Simulation summary

L11 NiCu | DFT-PBEsol | shear modulus: 85 GPa | modulus of elasticity: 223 GPa; vs experimental value: Cu0.5Ni0.5 (alloy, Fm-3m): Young's modulus = 200 GPa (film, homogeneous annealed foil, (111) texture, in-plane, microtensile test)
Ba<sub>2</sub>ReO<sub>5</sub> (Pnma) | DFT-r2SCAN | shear modulus: 43 GPa | modulus of elasticity: 111 GPa
InAsTe<sub>3</sub> (R3m), (11-20) surface plane | r2SCAN+rVV10 | surface formation energy: 0.4 J/m2
NaSbI<sub>4</sub> (P2/c), temperature: 300 | r2SCAN+rVV10 | κ<sub>ph</sub> ∥ c (300 K, BTE, r2SCAN): 0.85 W/m·K
Sc<sub>3</sub>GeN<sub>2</sub> (P6<sub>3</sub>/mmc) | DFT-r2SCAN | cutoff MFP giving half of the total lattice thermal conductivity at 300 K by the BTE with the r2SCAN meta-GGA: 40.8 nm | four-phonon scattering rate of heat-carrying phonons normalized to their total rate at 300 K (Boltzmann equation, r2SCAN functional): 13.4 %
inverse spinel diiron nickel tetraoxide (Imma), temperature: 300, mass of: Ni, mass: 183.8 | Boltzmann equation in r2SCAN+U, with Ni's mass set to 183.8 (remark: without scattering by spins) | directionally averaged κ<sub>L</sub> at 300 K from the r2SCAN+U phonon BTE with one element's mass altered: 21.03 W/m·K | κ<sub>L</sub> along the highest-κ<sub>L</sub> direction with one element's mass modified (BTE, r²SCAN+U, 300 K): 21.71 W/m·K | lowest directional κ<sub>L</sub> at 300 K (r2SCAN+U, phonon BTE, one element's mass altered): 20.23 W/m·K | lattice thermal conductivity anisotropy ratio κ<sub>max</sub>/κ<sub>min</sub> at 300 K (BTE, r2SCAN+U, one element's mass changed): 1.07 | isotopically pure κ<sub>lat</sub> at 300 K (orientational average, phonon BTE, r²SCAN+U, mass substitution on one element): 21.64 W/m·K | r²SCAN+U phonon BTE thermal conductivity in the a direction at 300 K with a modified mass for one atomic species: 21.15 W/m·K
ordered Mg<sub>0.8</sub>Zn<sub>0.2</sub>Se (R3m), temperature: 300, mass of: Se, mass: 127.6 | Boltzmann equation in r2SCAN+rVV10, with Se's mass set to 127.6 | relative coherence contribution to the lattice thermal conductivity at 300 K (BTE, r2SCAN, one element's mass changed): 1.08 % | four-phonon scattering fraction for heat-carrying modes at 300 K from the Boltzmann transport equation with r2SCAN and an altered atomic mass for one element: 14.4 % | phonon MFP at 50% κ<sub>L</sub> accumulation at 300 K from the r2SCAN BTE with the atomic mass of one element modified: 61.0 nm | κ<sub>L</sub> along a at 300 K (BTE, r2SCAN, one element's mass modified): 13.88 W/m·K | b-axis lattice thermal conductivity at 300 K (BTE, r2SCAN) with the atomic mass of one element changed: 13.88 W/m·K | r²SCAN Boltzmann transport lattice thermal conductivity κ<sub>lat</sub> along c at 300 K with an artificial mass for one element: 11.25 W/m·K
stannite Cu2HgGeTe4 (I-42m) | DFT-HSE06 | smallest vertical energy difference, up to 5 eV, between the electron band and the next band near the conduction band edge in HSE06: 1.53 eV
Dy<sub>4</sub>Te<sub>3</sub>S<sub>4</sub> (C2/m) | r2SCAN+D4 | D<sub>calc</sub>: 6.40 g cm⁻³ | formation energy ΔE<sub>cp</sub> relative to the most competing phases: -3 meV/atom
KOsSi (P4/nmm) | DFT-r2SCAN | r.m.s. velocity on the Fermi surface: 4.17 10⁵ m/s | ω<sub>p</sub> (E ∥ a): 3.76 eV | ω<sub>p</sub>,b: 3.76 eV | c-axis plasma frequency: 0.71 eV
Ba2YInTe5 (Cmc21) | a photodiode's simulation (drift-diffusion, with HSE06's gap and AMSET on r2SCAN's bands) | photodiode f<sub>3dB</sub>: 2.50 GHz | bandwidth-efficiency product: 2.50 GHz | photodiode saturation current density: 226.8 A/cm² | QE at 670 nm: 100 %
Ba<sub>3</sub>Hf<sub>2</sub>O<sub>7</sub> (I4/mmm) | DFT-r2SCAN | ion-clamped dielectric constant (r²SCAN): 4.16